At the r2SCAN level, ZnYSn2 (space group I4/mmm) shows a formation energy per atom of -0.42 eV atom⁻¹. According to HSE06, V2Se3 (space group R-3c) (remark: not the ground state; doubtful) has a formation energy per atom of -0.71 eV atom⁻¹. According to PBEsol, BaRhCoP2 (space group I-4m2) has a formation energy per atom of -0.95 eV atom⁻¹. According to HSE06, CuSn2 (space group Fm-3m) has a formation energy per atom of 0.06 eV atom⁻¹. According to HSE06, HfPd2P2 (space group P-3m1) has a formation energy per atom of -0.89 eV atom⁻¹. According to HSE06, GaAl3InBAs6 (space group Cm) has a formation energy per atom of -0.33 eV atom⁻¹. According to r2SCAN, NbAuB (space group P-62m) has a formation energy per atom of 0.03 eV atom⁻¹. At the HSE06 level, CsRbGeF4Br2 (space group I-4m2) shows a formation energy per atom of -2.33 eV atom⁻¹. According to PET-OMat-S (machine-learned potential), TiAuZnAl (space group Pmmm) has a formation energy per atom of -0.40 eV atom⁻¹. According to AM05, ordered Zn0.75Cd0.25CN2 (space group R-3m) (remark: doubtful: it includes the strain energy of another functional's geometry) has a formation energy per atom of 0.05 eV atom⁻¹. According to MS2, SnSi4C5 (space group I-4m2) (remark: doubtful: it includes the strain energy of another functional's geometry) has a formation energy per atom of 0.01 eV atom⁻¹. At the LDA level, MgBeZnTe3 (space group P3m1) shows a formation energy per atom of -0.48 eV atom⁻¹. As measured, NaTe (phase not stated) has a formation enthalpy of -173.3 kJ/mol. At the PBEsol level, NaTe (space group P63/mmc) shows a formation energy per atom of -0.67 eV atom⁻¹. At the PBEsol level, CdAgPt2In2 (space group P-4m2) shows a formation energy per atom of -0.25 eV atom⁻¹. At the r2SCAN level, ordered ScSe0.5Te0.5 (space group R-3m) shows a formation energy per atom of -1.57 eV atom⁻¹. At the PBEsol level, Cu2HfSe3 (space group C2/m) shows a formation energy per atom of -0.73 eV atom⁻¹. According to PET-MAD-S 1.6 (machine-learned potential), LuHfZr2 (space group Cmmm) has a formation energy per atom of 0.06 eV atom⁻¹. According to MACE-MPA-0 (machine-learned potential), CaZnGeH (space group P4/nmm) has a formation energy per atom of -0.43 eV atom⁻¹. At the r²SCAN+D3(BJ) level, SrMg2F6 (space group P-31m) shows a formation energy per atom of -3.97 eV atom⁻¹. According to PBEsol, TiNb5N6 (space group P-62m) has a formation energy per atom of -1.41 eV atom⁻¹. In the lab, Na2ZnO2 (phase not stated) shows a formation enthalpy of -188 kcal/mol (298 K). According to PBEsol, Na2ZnO2 (space group Ibam) has a formation energy per atom of -1.37 eV atom⁻¹. According to LDA, At2I (space group C2) has a formation energy per atom of -0.36 eV atom⁻¹. At the MACE-MPA-0 (machine-learned potential) level, NaHgSbO4 (space group I-4) (remark: doubtful: it relaxed to a cell whose proportions differ from the given one's by over 8%) shows a formation energy per atom of -1.20 eV atom⁻¹. At the optPBE-vdW level, ordered Hg0.5Cd0.5Se0.5Te0.5 (space group I212121) shows a formation energy per atom of -0.29 eV atom⁻¹.